* pristine Mo(110), Mo atom (in MoO2; bonded to 2 O, and to 4 Mo of the surface) of the adsorbed product of the step MoO2Cl* → MoO2* + Cl* (earlier: MoO2Cl2 dissociates at its bond to Cl), surface coverage 0.89 nm⁻²: RPBE ΔSCF on r2SCAN+rVV10 geometries (remark: its lab check passed, but had no case like this; the product may have lower forms; less sure for a transition metal in a compound) Mo 3d5/2 binding energy (referenced to the Fermi level, calibrated to one measured line) 227.89 eV, Mo 3d5/2 core-level shift with respect to the substrate line 0.00 eV
* clean (100) surface of TiN, Mo atom (bonded to 6 C) of intact adsorbed Mo(CO)6, surface coverage 0.86 nm⁻²: PBEsol ΔSCF on r2SCAN+rVV10 geometries (remark: its lab check passed, but had no case like this; its calibration, in a metal, may not carry over; less sure for a transition metal in a compound) Mo 3d5/2 binding energy (referenced to the Fermi level, calibrated to one measured line) 228.61 eV